r²SCAN+rVV10 gives BiSnRh4 (space group Pmn21, No. 31) a mean atomic volume of 16.2 Å^3/atom.
r²SCAN predicts that Au11PdZr33C30 (space group P3, No. 143) has a mean atomic volume of 14.2 Å^3/atom.
HSE06 predicts that Ca4Sr4Ba4H5F19 (space group C2, No. 5) has a mean atomic volume of 14.9 Å^3/atom.
HSE06 gives Al2HfSiSe4 (space group P-3m1) a net spin moment of 0.00 μB/atom.
r²SCAN predicts that the (01-18) surface of HfTi4N5 (space group R-3m) has a surface energy σ of 1.76 J m⁻².
r²SCAN+rVV10 gives Zr2CsI5 (space group P-1, No. 2) a compression modulus of 18 GPa.
r²SCAN predicts that the (012) surface of MnSi (space group Pnma) has a work function of 4.12 eV.
r²SCAN+U+rVV10 predicts that NiPb2F6 (space group I4/mmm, No. 139) has a compression modulus of 84 GPa.